When monoclinic Te₃SeO₈ in C2, monoclinic is calculated with DFT-PBEsol, the Debye characteristic temperature from elastic data is 279.8 K.

When orthorhombic PbAl₂SnO₆ in Amm2, orthorhombic is calculated with DFT-PBEsol, the Debye characteristic temperature from elastic data is 360.6 K and the hole conductivity effective mass (directional harmonic mean) is 1.282 m_e.

When orthorhombic Ni₂Al in Pnma, orthorhombic is calculated with DFT-PBEsol, the Debye characteristic temperature from elastic data is 480.6 K.

When KSrSb in P63/mmc is calculated with DFT-PBEsol, the Debye characteristic temperature from elastic data is 212.9 K.

We ran DFT-PBEsol on orthorhombic La₂RuFeSi₄ in Amm2, orthorhombic and found that its Debye characteristic temperature from elastic data is 435.5 K.

We ran DFT (r2SCAN) on orthorhombic Mg₂PbSe₂Te in Cmc2₁, orthorhombic and found that its Debye characteristic temperature from elastic data is 149.6 K.

When LaYAuZn in P4mm is calculated with DFT-PBEsol, the Debye characteristic temperature from elastic data is 211.7 K.

When orthorhombic Mn₄CoCu₃Zn₈ in Fmmm, orthorhombic is calculated with SevenNet-0 (machine-learned potential) (remark: doubtful: it relaxed to a cell whose proportions differ from the given one's by over 8%), the Debye characteristic temperature from elastic data is 229.8 K.

We ran DFT-PBEsol on monoclinic Pb₂HgS₂I₂ in C2/m, monoclinic and found that its Debye characteristic temperature from elastic data is 125.2 K.

We ran DFT-PBEsol on orthorhombic CaNb₂Pt₂ in Fmmm, orthorhombic and found that its Debye characteristic temperature from elastic data is 133.0 K.

We ran DFT-PBEsol on Ta5Au in Cmmm and found that its Debye characteristic temperature from elastic data is 250.6 K.

We ran PET-OMat-S (machine-learned potential) on monoclinic Mg₄SnTe₂Se₃ in Cm, monoclinic and found that its Debye characteristic temperature from elastic data is 172.7 K.

When monoclinic Ba₂Mg₂BiAsH₂ in P2₁/m, monoclinic is calculated with DFT-PBEsol, the Debye characteristic temperature from elastic data is 239.7 K.

When monoclinic Pt₄Au in C2/m, monoclinic is calculated with DFT-PBEsol, the Debye characteristic temperature from elastic data is 224.4 K.

We ran DFT-PBEsol on orthorhombic Sr₃InAlSi₂ in Imm2, orthorhombic and found that its Debye characteristic temperature from elastic data is 304.8 K.

When monoclinic Rh₂Cu₅ in C2/c, monoclinic is calculated with DFT-PBEsol, the Debye characteristic temperature from elastic data is 348.0 K.